Relaxed structures from a DFT study of interstitial Zn at the Ga core of the Lomer edge dislocation in GaAs (F-43m)

They can include metastable forms and reference structures, such as a clean host or a free molecule. Learned potentials proposed many of the starting structures, and made any amorphous part.

The defect in the dipole's cell (As280Ga280Zn), relaxed in r2SCAN:
561
Lattice="19.9079 -20.1493 -2.0116 19.9108 20.1493 1.9971 0 0 16.0337" pbc="T T T"
Ga 15.843 -0.94 -0.067
Ga 19.871 -18.009 -0.006
As 18.018 -16.507 -0.007
As 21.916 -16.548 -0.007
Ga 24.402 -12.273 -0.009
Ga 20.419 -12.246 -0.007
Ga 16.531 -12.136 -0.005
Ga 12.622 -11.972 -0.004
As 26.474 -10.858 -0.01
As 22.432 -10.806 -0.008
As 10.61 -10.665 -0.003
As 14.628 -10.671 -0.005
As 18.517 -10.749 -0.006
Ga 8.632 -6.665 -0.001
Ga 12.6 -6.667 -0.004
Ga 16.506 -6.565 -0.007
Ga 20.385 -6.49 -0.009
Ga 24.382 -6.467 -0.01
Ga 28.472 -6.384 -0.011
Ga 32.58 -6.389 -0.011
As 10.616 -5.355 -0.002
As 6.735 -5.203 0.002
As 14.513 -5.225 -0.005
As 18.382 -5.061 -0.012
As 22.331 -5.033 -0.009
As 26.366 -4.98 -0.01
As 34.688 -4.983 -0.012
As 30.528 -4.862 -0.011
Ga 9.438 -1.171 0.022
Ga 11.902 -1.215 0.009
Ga 1.51 -0.75 -0.004
Ga 5.517 -0.824 -0.009
Ga 19.757 -0.765 -0.01
Ga 23.764 -0.709 -0.01
Ga 37.303 -0.705 -0.014
Ga 27.836 -0.627 -0.01
Ga 33.223 -0.625 -0.012
As 19.523 -19.412 2.001
Ga 18.262 -15.094 1.998
Ga 22.208 -15.137 2
As 20.292 -13.662 2.001
As 24.285 -13.712 2.005
As 16.457 -13.511 2.001
Ga 18.525 -9.358 1.999
Ga 22.45 -9.367 1.998
Ga 26.484 -9.377 2
Ga 30.518 -9.408 1.997
Ga 10.612 -9.323 2.001
Ga 14.622 -9.326 2
As 8.604 -8.007 2.002
As 12.621 -8.008 2
As 16.576 -7.93 2
As 20.473 -7.905 1.998
As 24.455 -7.921 1.997
As 28.509 -7.878 1.996
Ga 10.626 -4.022 2.001
Ga 14.418 -3.866 2
Ga 6.861 -3.831 2.002
Ga 18.21 -3.661 1.998
Ga 22.159 -3.606 1.997
Ga 26.239 -3.526 1.995
Ga 34.824 -3.527 1.993
Ga 30.531 -3.368 1.994
As 8.82 -2.481 2.001
As 12.463 -2.524 2.001
As 16.185 -2.264 1.998
As 5.109 -2.211 2.003
As 20.09 -2.169 1.998
As 24.087 -2.127 1.996
As 36.979 -2.124 1.991
As 28.239 -2.029 1.995
As 32.823 -2.028 1.993
Ga 13.609 1.614 1.999
Ga 7.778 1.931 2.003
Ga 3.88 2.101 2.004
Ga 17.338 2.07 1.997
Ga 21.267 2.131 1.997
Ga 25.162 2.201 1.996
Ga 35.887 2.203 1.991
Zn 11.418 2.295 2.002
Ga 28.798 2.682 1.994
Ga 32.249 2.682 1.993
As 15.22 3.428 1.998
As 5.956 3.517 2.003
As 19.206 3.581 1.998
As 23.115 3.64 1.997
As 9.599 3.683 2.001
As 26.784 3.939 1.995
As 34.262 3.939 1.993
As 30.523 4.283 1.994
Ga 12.61 7.698 2.001
Ga 8.553 7.758 2.001
Ga 16.709 7.856 1.999
Ga 20.707 7.902 1.998
Ga 24.597 8.013 1.996
Ga 28.508 8.178 1.995
As 10.601 9.239 2.001
As 14.618 9.244 2
As 18.686 9.331 1.999
As 22.612 9.403 1.996
As 26.502 9.479 1.995
Ga 24.65 13.602 1.997
Ga 16.759 13.671 1.999
Ga 20.77 13.673 1.998
As 18.815 15.116 1.998
As 22.781 15.114 1.997
Ga 19.928 -18.007 4.002
As 22.017 -16.564 4.002
As 18.056 -16.511 4.003
Ga 24.402 -12.268 4.012
Ga 20.42 -12.243 4.006
Ga 16.532 -12.136 4.005
Ga 12.623 -11.972 4.005
As 22.431 -10.803 4.006
As 26.462 -10.836 4.024
As 10.61 -10.665 4.006
As 14.628 -10.671 4.005
As 18.517 -10.747 4.005
Ga 8.633 -6.664 4.005
Ga 12.6 -6.667 4.005
Ga 16.506 -6.565 4.006
Ga 20.386 -6.489 4.004
Ga 24.383 -6.466 4.003
Ga 28.473 -6.384 4.001
Ga 32.581 -6.388 3.997
As 10.617 -5.355 4.004
As 6.735 -5.202 4.002
As 14.513 -5.225 4.006
As 18.382 -5.061 4.008
As 22.331 -5.032 4.003
As 26.367 -4.979 4.001
As 34.689 -4.983 3.997
As 30.529 -4.862 3.999
Ga 9.437 -1.171 3.979
Ga 11.902 -1.215 3.993
Ga 1.51 -0.75 4.013
Ga 5.517 -0.824 4.016
Ga 19.756 -0.763 4.004
Ga 23.764 -0.708 4.002
Ga 37.304 -0.705 3.997
Ga 27.836 -0.626 3.999
Ga 33.224 -0.624 3.998
As 7.691 0.526 4.013
As 3.628 0.686 4.012
As 17.645 0.66 4.007
As 21.639 0.732 4.004
As 25.65 0.814 4.002
As 35.412 0.814 3.997
As 29.285 1.345 3.999
As 31.768 1.345 3.998
Ga 6.317 4.93 4.022
Ga 14.851 4.866 3.986
Ga 18.903 4.999 3.999
Ga 22.862 5.053 4.001
Ga 26.681 5.31 4
Ga 34.358 5.31 3.997
Ga 30.52 5.581 3.999
As 12.619 6.166 3.985
As 16.797 6.399 4.001
As 20.823 6.48 4.003
As 24.669 6.637 4.001
As 28.514 6.844 4
As 32.526 6.844 3.998
Ga 14.635 10.74 4.002
Ga 18.686 10.778 4.003
Ga 22.614 10.798 4.001
Ga 26.514 10.824 4
As 16.671 12.209 4.003
As 20.667 12.249 4.002
As 24.566 12.229 4
As 12.627 12.263 4.005
Ga 19.001 16.547 4.003
Ga 22.974 16.526 4.001
As 21.077 17.996 4.002
Ga 15.843 -0.94 4.064
As 13.738 0.368 4.07
Ga 10.426 4.767 4.105
As 8.454 6.333 4.068
As 19.541 -19.407 6.007
Ga 18.279 -15.094 6.006
Ga 22.243 -15.14 6.006
As 20.316 -13.671 6.006
As 24.332 -13.735 6.005
As 16.467 -13.515 6.008
Ga 18.526 -9.358 6.01
Ga 22.45 -9.364 6.011
Ga 26.48 -9.368 6.023
Ga 10.611 -9.322 6.009
Ga 14.62 -9.327 6.01
As 8.604 -8.005 6.011
As 12.619 -8.008 6.009
As 16.575 -7.932 6.01
As 20.472 -7.905 6.011
As 24.452 -7.914 6.014
As 28.513 -7.879 6.006
Ga 10.615 -4.016 6.003
Ga 14.399 -3.866 6.01
Ga 6.861 -3.831 5.999
Ga 18.22 -3.676 6.03
Ga 22.154 -3.601 6.006
Ga 26.237 -3.524 6.005
Ga 34.824 -3.527 6.002
Ga 30.531 -3.367 6.003
As 8.81 -2.47 5.983
As 12.45 -2.514 6.005
As 5.106 -2.213 6.017
As 20.082 -2.164 6.01
As 24.083 -2.125 6.007
As 36.98 -2.124 6.001
As 28.237 -2.027 6.004
As 32.824 -2.028 6.002
Ga 13.175 1.848 5.981
Ga 8.153 1.927 6.003
Ga 4.021 2.095 6.011
Ga 17.23 2.073 5.999
Ga 21.218 2.137 6.004
Ga 25.143 2.203 6.005
Ga 35.91 2.204 6
Ga 28.793 2.683 6.003
Ga 32.256 2.682 6.002
As 10.594 3.09 5.973
As 6.203 3.471 6.013
As 15.044 3.459 6.007
As 19.126 3.58 6.006
As 23.084 3.638 6.006
As 26.774 3.937 6.004
As 34.275 3.936 6.002
As 30.524 4.28 6.002
Ga 12.621 7.688 5.994
Ga 16.71 7.856 6.003
Ga 20.707 7.903 6.006
Ga 24.598 8.014 6.005
Ga 28.508 8.178 6.004
As 10.607 9.238 6.013
As 14.62 9.244 6.003
As 18.687 9.331 6.007
As 22.612 9.404 6.006
As 26.502 9.479 6.005
Ga 24.65 13.602 6.002
Ga 16.759 13.67 6.008
Ga 20.77 13.673 6.006
As 18.815 15.115 6.007
As 22.781 15.114 6.006
As 16.189 -2.289 6.061
Ga 8.535 7.794 6.055
Ga 19.938 -18.004 8.01
As 22.031 -16.564 8.009
As 18.063 -16.511 8.01
Ga 24.426 -12.282 8.008
Ga 20.432 -12.249 8.01
Ga 16.536 -12.138 8.012
Ga 12.624 -11.974 8.013
As 26.505 -10.881 8.007
As 18.525 -10.754 8.011
As 22.449 -10.816 8.007
As 10.61 -10.666 8.013
As 14.63 -10.674 8.012
Ga 8.63 -6.661 8.014
Ga 12.59 -6.666 8.013
Ga 16.497 -6.566 8.014
Ga 20.385 -6.492 8.019
Ga 24.374 -6.453 8.009
Ga 28.475 -6.381 8.008
Ga 32.584 -6.387 8.006
As 10.61 -5.346 8.01
As 6.734 -5.198 8.006
As 14.503 -5.227 8.014
As 18.379 -5.069 8.029
As 22.322 -5.025 8.011
As 26.366 -4.978 8.008
As 34.691 -4.982 8.006
As 30.53 -4.859 8.007
Ga 9.404 -1.22 8.009
Ga 11.841 -1.241 8.01
Ga 5.545 -0.815 8.016
Ga 15.711 -0.843 8.017
Ga 19.714 -0.754 8.009
Ga 1.527 -0.745 8.018
Ga 23.744 -0.704 8.009
Ga 37.313 -0.702 8.004
Ga 27.828 -0.624 8.008
Ga 33.227 -0.623 8.006
As 7.742 0.538 8.01
As 13.507 0.51 8.021
As 3.662 0.695 8.019
As 17.578 0.683 8.012
As 21.603 0.739 8.01
As 25.634 0.816 8.01
As 35.421 0.816 8.004
As 29.282 1.345 8.007
As 31.768 1.345 8.006
Ga 10.606 4.614 7.997
Ga 6.389 4.916 8.016
Ga 14.837 4.902 8.012
Ga 18.894 5.004 8.01
Ga 22.857 5.054 8.01
Ga 26.68 5.31 8.008
Ga 34.365 5.309 8.006
Ga 30.522 5.58 8.006
As 8.569 6.218 8.009
As 12.647 6.192 8.007
As 16.8 6.404 8.01
As 20.819 6.478 8.011
As 24.667 6.636 8.009
As 28.515 6.842 8.007
As 32.53 6.842 8.006
Ga 10.619 10.74 8.016
Ga 14.636 10.737 8.01
Ga 18.687 10.778 8.011
Ga 22.615 10.799 8.009
Ga 26.514 10.826 8.009
As 16.671 12.207 8.011
As 20.668 12.25 8.01
As 24.567 12.231 8.007
As 12.631 12.265 8.015
Ga 19 16.546 8.013
Ga 22.972 16.524 8.013
As 21.077 17.995 8.013
As 19.541 -19.407 10.014
Ga 18.279 -15.095 10.014
Ga 22.244 -15.14 10.013
As 20.316 -13.672 10.013
As 24.332 -13.735 10.011
As 16.467 -13.515 10.015
Ga 18.523 -9.361 10.013
Ga 22.455 -9.372 10.007
Ga 26.481 -9.369 9.993
Ga 10.608 -9.323 10.017
Ga 14.616 -9.327 10.015
As 8.602 -8.003 10.018
As 12.614 -8.008 10.016
As 16.572 -7.936 10.015
As 20.477 -7.918 10.012
As 24.453 -7.916 10.002
As 28.513 -7.88 10.008
Ga 10.612 -4.018 10.018
Ga 14.388 -3.868 10.017
Ga 6.849 -3.847 10.019
Ga 18.181 -3.639 10.015
Ga 22.141 -3.598 10.015
Ga 26.231 -3.523 10.011
Ga 34.826 -3.526 10.01
Ga 30.53 -3.367 10.011
As 8.794 -2.492 10.018
As 12.445 -2.511 10.018
As 5.115 -2.207 10.021
As 16.128 -2.234 10.015
As 20.063 -2.155 10.015
As 24.071 -2.122 10.013
As 36.984 -2.122 10.008
As 28.232 -2.026 10.012
As 32.825 -2.027 10.01
Ga 8.171 1.911 10.02
Ga 13.059 1.906 10.016
Ga 4.042 2.101 10.021
Ga 17.195 2.09 10.014
Ga 21.203 2.14 10.014
Ga 25.136 2.205 10.013
Ga 35.915 2.206 10.008
Ga 28.792 2.683 10.011
Ga 32.257 2.682 10.01
As 10.608 3.099 10.018
As 6.228 3.471 10.019
As 15.003 3.458 10.016
As 19.109 3.58 10.015
As 23.075 3.637 10.014
As 26.771 3.936 10.012
As 34.277 3.935 10.009
As 30.524 4.28 10.011
Ga 8.593 7.71 10.018
Ga 12.628 7.699 10.017
Ga 16.713 7.857 10.016
Ga 20.708 7.903 10.015
Ga 24.598 8.014 10.013
Ga 28.508 8.177 10.011
As 10.614 9.231 10.018
As 14.627 9.247 10.017
As 18.689 9.332 10.016
As 22.613 9.404 10.013
As 26.502 9.479 10.012
Ga 24.652 13.603 10.009
Ga 16.758 13.668 10.017
Ga 20.77 13.672 10.016
As 18.814 15.114 10.016
As 22.78 15.113 10.016
Ga 19.928 -18.007 12.019
As 22.017 -16.565 12.016
As 18.056 -16.512 12.018
Ga 24.403 -12.271 12.006
Ga 20.42 -12.245 12.014
Ga 16.531 -12.137 12.018
Ga 12.621 -11.972 12.02
As 18.517 -10.75 12.017
As 22.433 -10.807 12.012
As 26.462 -10.837 11.991
As 10.609 -10.664 12.021
As 14.626 -10.672 12.019
Ga 8.63 -6.662 12.024
Ga 12.591 -6.667 12.021
Ga 16.499 -6.568 12.018
Ga 20.388 -6.496 12.008
Ga 24.382 -6.467 12.012
Ga 28.472 -6.384 12.012
Ga 32.581 -6.389 12.014
As 10.61 -5.347 12.025
As 6.734 -5.199 12.031
As 14.504 -5.229 12.019
As 18.381 -5.071 12
As 22.328 -5.033 12.014
As 26.365 -4.98 12.014
As 34.689 -4.984 12.013
As 30.528 -4.862 12.014
Ga 9.404 -1.22 12.027
Ga 11.841 -1.241 12.026
Ga 5.545 -0.815 12.025
Ga 15.711 -0.843 12.014
Ga 19.714 -0.754 12.02
Ga 1.527 -0.745 12.025
Ga 23.744 -0.704 12.017
Ga 37.313 -0.702 12.012
Ga 27.828 -0.624 12.016
Ga 33.227 -0.623 12.014
As 7.742 0.538 12.03
As 13.506 0.51 12.011
As 3.662 0.695 12.024
As 17.578 0.683 12.017
As 21.603 0.739 12.017
As 25.634 0.816 12.017
As 35.421 0.816 12.011
As 29.282 1.345 12.015
As 31.768 1.345 12.014
Ga 10.606 4.614 12.039
Ga 6.389 4.916 12.023
Ga 14.837 4.902 12.02
Ga 18.894 5.004 12.02
Ga 22.857 5.054 12.018
Ga 26.68 5.31 12.016
Ga 34.365 5.309 12.013
Ga 30.522 5.58 12.015
As 8.569 6.218 12.027
As 12.647 6.192 12.027
As 16.801 6.404 12.021
As 20.82 6.478 12.019
As 24.667 6.636 12.016
As 28.515 6.843 12.015
As 32.53 6.842 12.014
Ga 10.619 10.74 12.02
Ga 14.636 10.737 12.024
Ga 18.686 10.776 12.021
Ga 22.618 10.801 12.017
Ga 26.514 10.827 12.016
As 16.671 12.206 12.022
As 20.667 12.248 12.019
As 24.569 12.235 12.016
As 12.631 12.264 12.02
Ga 19.003 16.547 12.02
Ga 22.977 16.528 12.018
As 21.083 17.998 12.018
As 19.523 -19.412 14.02
Ga 18.262 -15.095 14.022
Ga 22.208 -15.138 14.019
As 20.292 -13.663 14.019
As 24.286 -13.714 14.012
As 16.456 -13.512 14.023
Ga 18.525 -9.359 14.022
Ga 22.449 -9.368 14.018
Ga 26.483 -9.377 14.014
Ga 10.611 -9.323 14.026
Ga 14.62 -9.327 14.023
As 8.603 -8.005 14.027
As 12.619 -8.009 14.025
As 16.575 -7.933 14.023
As 20.472 -7.906 14.019
As 24.454 -7.921 14.018
As 28.508 -7.878 14.018
Ga 10.616 -4.016 14.032
Ga 14.4 -3.867 14.023
Ga 6.861 -3.831 14.038
Ga 18.221 -3.677 13.999
Ga 22.156 -3.605 14.018
Ga 26.237 -3.526 14.018
Ga 34.823 -3.528 14.017
Ga 30.53 -3.368 14.018
As 12.45 -2.515 14.03
As 16.189 -2.29 13.97
As 5.106 -2.213 14.024
As 20.084 -2.167 14.017
As 24.083 -2.126 14.019
As 36.98 -2.124 14.015
As 28.236 -2.028 14.018
As 32.823 -2.028 14.017
Ga 8.155 1.927 14.036
Ga 4.021 2.095 14.031
Ga 17.23 2.073 14.03
Ga 21.218 2.137 14.024
Ga 25.143 2.203 14.022
Ga 35.91 2.204 14.016
Ga 28.793 2.683 14.02
Ga 32.256 2.682 14.018
As 6.204 3.471 14.026
As 15.043 3.459 14.025
As 19.126 3.58 14.024
As 23.084 3.638 14.022
As 26.774 3.937 14.02
As 34.275 3.936 14.017
As 30.524 4.28 14.019
Ga 12.621 7.688 14.04
Ga 8.536 7.793 13.982
Ga 16.71 7.855 14.029
Ga 20.708 7.904 14.022
Ga 24.598 8.015 14.02
Ga 28.507 8.178 14.019
As 10.608 9.238 14.022
As 14.62 9.244 14.03
As 18.687 9.331 14.025
As 22.613 9.405 14.02
As 26.502 9.48 14.02
Ga 24.652 13.603 14.025
Ga 16.758 13.669 14.025
Ga 20.77 13.672 14.022
As 18.815 15.114 14.023
As 22.781 15.113 14.02
As 8.81 -2.47 14.052
Ga 13.175 1.848 14.051
As 10.598 3.088 14.062
Ga 10.427 4.766 15.929
As 13.738 0.368 15.962
As 7.691 0.526 16.026
As 3.628 0.686 16.031
As 17.646 0.659 16.021
As 21.639 0.732 16.023
As 25.65 0.813 16.024
As 35.412 0.814 16.019
As 29.285 1.344 16.023
As 31.768 1.345 16.022
Ga 6.318 4.929 16.018
Ga 14.85 4.866 16.046
Ga 18.904 5 16.031
Ga 22.862 5.053 16.027
Ga 26.681 5.31 16.024
Ga 34.357 5.309 16.022
Ga 30.52 5.581 16.023
As 12.618 6.166 16.049
As 8.454 6.332 15.969
As 16.797 6.399 16.031
As 20.824 6.48 16.025
As 24.669 6.638 16.024
As 28.513 6.844 16.023
As 32.525 6.844 16.022
Ga 10.61 10.741 16.027
Ga 14.635 10.739 16.031
Ga 18.686 10.777 16.029
Ga 22.615 10.798 16.026
Ga 26.514 10.825 16.025
As 16.671 12.208 16.03
As 20.667 12.249 16.027
As 24.566 12.23 16.027
As 12.626 12.263 16.03
Ga 19 16.546 16.026
Ga 22.972 16.524 16.024
As 21.077 17.995 16.023
